According to GGA-PBEsol, an Os antisite on the Al site (Os_Al) in OsAl (Pm-3m, no. 221) (remark: it's magnetic in only some functionals) has a local magnetic moment of the Os defect atom along the cell's of 0.00 μB.